HSE06 on r²SCAN geometries gives an O atom (neighbours Ga at 1.89 Å (which has 5 O), Zn at 1.94 Å (4 O), Zn at 1.95 Å (4 O); 2.92 Å from the defect) at interstitial H (charge -1; as H on metal; nearest metals Zn at 1.6 Å, Zn at 1.7 Å, In at 2.3 Å, Ga at 3.3 Å and Zn at 3.5 Å) in InGaZnO4 (amorphous, low density, 5.53 g/cm³) (remark: such values missed their lab check; a learned potential made the glass; usually not the lowest form at this charge; the sign means little, as η is near 1) a NQCC C_Q for ¹⁷O of -5.01 MHz and a quadrupolar asymmetry of 0.92.
r2SCAN gives an O atom (bonded to 2 In and 1 Ga at 1.88 to 2.21 Å) in amorphous In-Ga-Zn oxide (In:Ga:Zn = 5:1:3) (defect-free, quenched sample 2) (remark: such values missed their lab check; a learned potential made the glass) a NQCC C_Q for ¹⁷O of 4.18 MHz and a quadrupolar asymmetry of 0.77.
HSE06 on r²SCAN geometries predicts that an O atom (bonded to 1 In, 1 Ga and 2 Zn at 1.86 to 2.26 Å) in amorphous phase of In-Ga-Zn-O with 1:1:2 cation stoichiometry (defect-free, melt-quenched sample 1) (remark: such values missed their lab check; a learned potential made the glass) has a NQCC C_Q for ¹⁷O of 1.89 MHz.
LAK on r²SCAN geometries predicts that an O atom (bonded to 2 Ga and 1 Zn; 2.97 Å from the defect) at an O vacancy (charge 0; the missing O was bonded to 3 Ga; nearest metals Ga at 1.4 Å, Ga at 1.7 Å, Ga at 1.9 Å, Zn at 3.5 Å and Zn at 3.5 Å) in amorphous phase of In-Ga-Zn-O with 1:3:2 cation stoichiometry (remark: such values missed their lab check; a learned potential made the glass) has a NQCC C_Q for ¹⁷O of 4.65 MHz.
HSE06 on r²SCAN geometries predicts that an O atom (bonded to 1 In and 3 Zn; 3.26 Å from the defect) at interstitial H (charge +1; as a hydroxyl; nearest metals Zn at 2.5 Å, Zn at 2.5 Å, In at 2.5 Å, Ga at 2.8 Å and Ga at 2.8 Å) in amorphous phase of In-Ga-Zn-O with 4:2:3 cation stoichiometry (remark: such values missed their lab check; a learned potential made the glass) has a NQCC C_Q for ¹⁷O of -3.54 MHz.
HSE06 on r²SCAN geometries gives an O atom (bonded to 1 In and 2 Ga at 1.83 to 2.11 Å) in amorphous phase of In-Ga-Zn-O with 1:4:1 cation stoichiometry (defect-free, melt-quenched sample 2) (remark: such values missed their lab check; a learned potential made the glass) a NQCC C_Q for ¹⁷O of -4.72 MHz.
HSE06 on r²SCAN geometries gives an O atom (bonded to 2 In and 2 Zn; 2.88 Å from the defect) at interstitial H (charge -1; as H on metal; nearest metals In at 1.8 Å, In at 2.0 Å, In at 3.0 Å, Ga at 3.0 Å and Zn at 3.2 Å) in amorphous phase of In-Ga-Zn-O with 2:1:2 cation stoichiometry (remark: such values missed their lab check; a learned potential made the glass; usually not the lowest form at this charge; the sign means little, as η is near 1) a NQCC C_Q for ¹⁷O of 1.36 MHz.
LAK on r²SCAN geometries gives an O atom (bonded to 2 Ga and 1 Zn; 2.88 Å from the defect) at interstitial H (charge -1; as a hydroxyl; nearest metals Zn at 2.4 Å, Ga at 2.5 Å, Zn at 2.5 Å, Zn at 2.5 Å and Ga at 3.0 Å) in amorphous Ga-Zn-O with Ga:Zn = 1:2 (remark: such values missed their lab check; a learned potential made the glass; metals trap two of the electrons, and in HSE06 such forms are almost never as stable as charge +1) a NQCC C_Q for ¹⁷O of 4.73 MHz.
LAK on r²SCAN geometries gives an O atom (bonded to 1 In and 3 Ga at 2.00 to 2.14 Å) in amorphous phase of In-Ga-Zn-O with 2:1:1 cation stoichiometry (defect-free, melt-quenched sample 4) (remark: such values missed their lab check; a learned potential made the glass) a NQCC C_Q for ¹⁷O of 1.98 MHz.
r2SCAN gives an O atom (bonded to 2 In and 2 Ga; to 1 In and 2 Ga without the defect; 2.94 Å from the defect) at an O vacancy holding one H (charge +1; as H on metal; the missing O was bonded to 3 In; nearest metals In at 2.0 Å, In at 2.2 Å, In at 2.5 Å, Ga at 3.4 Å and In at 3.4 Å) in amorphous In-Ga oxide (In:Ga = 1:1) (remark: such values missed their lab check; a learned potential made the glass) a NQCC C_Q for ¹⁷O of -2.67 MHz and a quadrupolar asymmetry of 0.48.
HSE06 on r²SCAN geometries predicts that an O atom (bonded to 4 In at 2.11 to 2.34 Å) in amorphous In-Ga-O with In:Ga = 3:1 (defect-free, melt-quenched sample 3) (remark: such values missed their lab check; a learned potential made the glass) has a NQCC C_Q for ¹⁷O of 1.61 MHz.
HSE06 on r²SCAN geometries predicts that an O atom (bonded to 3 In; to 3 In and 1 Zn without the defect; 2.07 Å from the defect) at an O vacancy (charge +2; the missing O was bonded to 4 In; nearest metals In at 2.4 Å, In at 2.4 Å, In at 2.5 Å, In at 2.7 Å and Zn at 3.0 Å) in amorphous In-Zn-O with In:Zn = 1:2 (remark: such values missed their lab check; a learned potential made the glass; the structure isn't a minimum in HSE06) has a NQCC C_Q for ¹⁷O of 4.25 MHz.
r²SCAN with semicore states gives an O atom (bonded to 2 Ga and 1 Zn at 1.87 to 1.95 Å) in amorphous phase of In-Ga-Zn-O with 2:2:1 cation stoichiometry (defect-free, melt-quenched sample 7) (remark: such values missed their lab check; a learned potential made the glass) a NQCC C_Q for ¹⁷O of 3.68 MHz.
r2SCAN predicts that an O atom (bonded to 1 In, 1 Ga and 2 Zn at 1.94 to 2.24 Å) in amorphous phase of In-Ga-Zn-O with 3:1:2 cation stoichiometry (defect-free, melt-quenched sample 1) (remark: such values missed their lab check; a learned potential made the glass) has a NQCC C_Q for ¹⁷O of 2.91 MHz and a quadrupolar asymmetry of 0.20.
r2SCAN predicts that an O atom (bonded to 4 Zn at 1.94 to 1.98 Å) in amorphous In-Zn-O with In:Zn = 1:3 (defect-free, melt-quenched sample 1) (remark: such values missed their lab check; a learned potential made the glass) has a NQCC C_Q for ¹⁷O of 3.02 MHz and a quadrupolar asymmetry of 0.48.